Formula & Space group & Method & Remark & Energy relative to the composition-weighted average of Y3TaO7 and Y3NbO7 in their Cmcm forms [meV per atom] \\
\hline
monoclinic NbTaY6O14 & C2/m, No. 12 & MACE-MPA-0+D3(BJ) (machine-learned potential) & doubtful: the cell and its end members may not have kept one structure & -0.839 \\